Simulation summary

Within rev-vdW-DF2, the band of the twist of CH2 bonded to two C (mixed with the wag of CH2 bonded to C and Si; one mode per cell) at the reacting site after the step O-H* + Si(nPr)(OMe)3 → O-Si(nPr)(OMe)2* + MeOH on Q³ α-cristobalite SiO2(101) surface (4.9 SiOH nm⁻²) (simulation cell of 1.6 nm²) (remark: not checked against measurements; the product may have lower forms) is found to have an IR band intensity per simulation cell (electric field along the surface normal) of 0.9 km/mol.